DFT results

optB88-vdW//r2SCAN+rVV10 run on amorphous SiO2 with 4.1 OH per nm², reaction [C5H13O2Si]* + Mo(PhEt)2 → [C5H13O2Si]Mo(PhEt)* + PhEt (Mo(PhEt)2 = bis(ethylbenzene)molybdenum) at a full inhibitor layer of trimethoxy(propyl)silane (bound by Si(nPr)(OMe)3 + H* → SiC5H13O2* + CH4O; 2.8 per nm²), less one molecule per cell,, 1.45 nm² cell (remark: not checked against measurements; from a constrained structure, not a true saddle; one patch of a glass that a learned potential made; the constraint may raise the top; the slab has a lower form) finished: E_TS relative to the separated reactants = 1.50 eV, surface reaction barrier starting from the adsorbed state = 2.72 eV
HSE06-D3(BJ)//r2SCAN+rVV10 run on amorphous Si3N4 with 4.3 NH2 and 4.3 NH per nm², reaction [C2H3O2]* + RuCp2 → C5H5* + [C2H3O2]Ru(C5H5) (RuCp2 = bis(cyclopentadienyl)ruthenium) at a full inhibitor layer of acetic acid (bound by AcOH + NH2* → C2H3O2* + NH3; 4.3 per nm²), less one molecule per cell,, 1.16 nm² cell (remark: not checked against measurements; from a constrained structure, not a true saddle; its edge-sharing tetrahedra may be unusually reactive; one patch of a glass that a learned potential made; the slab has a lower form) finished: E_TS relative to the separated reactants = 4.21 eV, surface reaction barrier starting from the adsorbed state = 5.06 eV
rev-vdW-DF2//r2SCAN+rVV10 run on clean (0001) surface of ruthenium, reaction [C4H9S]* + Ru(tmm)(CO)3 → [C4H9S]Ru(tmm)(CO)2* + CO (Ru(tmm)(CO)3 = tricarbonyl(trimethylenemethane)ruthenium) at a full inhibitor layer of butanethiol (bound by BuSH → C4H9S* + ½ H2; 5.7 per nm²), less one molecule per cell,, 1.57 nm² supercell (remark: not checked against measurements; from a constrained structure, not a true saddle; the true top may be higher) finished: E_TS relative to the separated reactants = 1.46 eV, surface reaction barrier starting from the adsorbed state = 1.92 eV